Calculations on B<sub>2</sub>Sb (C2/m) (spin polarisation off) with r2SCAN+rVV10 yield a formation energy per atom of 0.0 eV/atom. With r2SCAN meta-GGA, we obtain for NbGe<sub>5</sub> (Pmma) a formation energy per atom of 0.2 eV/atom. Calculations on Lu2ZrO5 (P-1) with r2SCAN meta-GGA yield an atomic volume of 13 Å^3/atom. Calculations on ZnRuF<sub>7</sub> (Imma) with r2SCAN+rVV10 yield a mass per unit volume of 3.91 g/cc, an energy above the convex hull of competing phases of -2 meV atom⁻¹ and an atomisation energy per atom of 3.79 eV/atom. Calculations on Nb2V9SiB6 (P4/mcc) with r2SCAN meta-GGA yield a formation energy per atom of -0.7 eV/atom. With r2SCAN meta-GGA, we obtain for InVO<sub>4</sub> (indium orthovanadate) (Cmmm) a magnetic moment of 0.0 μ_B/atom. With r2SCAN meta-GGA, we obtain for the (110) surface of Sc6Ni8Ir8Si7 (Fm-3m) (no spin) an E<sub>surf</sub> of 2.0 J/m². With r2SCAN+U, we obtain for Ni2HfO4 (P-4m2) a magnetic moment of 0.0 μ_B/atom. Calculations on (CH<sub>4</sub>ON<sub>2</sub>)<sub>2</sub>(As<sub>4</sub>O<sub>6</sub>) (P-4m2) with HSE06+D3 yield a computed energy gap of 5.1 eV. Calculations on GeW<sub>2</sub>O<sub>7</sub> (C2) with r2SCAN+U+rVV10 yield an atomic volume of 11 Å^3/atom. With r2SCAN meta-GGA, we obtain for Ba<sub>3</sub>Zn<sub>2</sub>O<sub>5</sub> (C2/c) a magnetic moment of 0.0 μ_B/atom. With r2SCAN+rVV10, we obtain for the (211) facet of Mg<sub>2</sub>SbI (I-42d) an E<sub>surf</sub> of 0.5 J/m². Calculations on the (001) facet of Ag<sub>2</sub>MgSnS<sub>4</sub> (P-42m) with r2SCAN meta-GGA (remark: may be polar) yield an E<sub>surf</sub> of 1.1 J/m². With r2SCAN+rVV10, we obtain for Sb<sub>2</sub>SiS<sub>5</sub> (C2/c) an atomic volume of 28 Å^3/atom. Calculations on Co<sub>2</sub>As<sub>2</sub>O<sub>7</sub> (cobalt(II) pyroarsenate) (P-31m) with r2SCAN+U yield an energy of the lowest non-ferromagnetic order relative to the ferromagnetic state of -5 meV per magnetic atom. With r2SCAN meta-GGA, we obtain for Zn<sub>3</sub>RuO<sub>4</sub> (I4/mmm) a formation energy per atom of -1.1 eV/atom.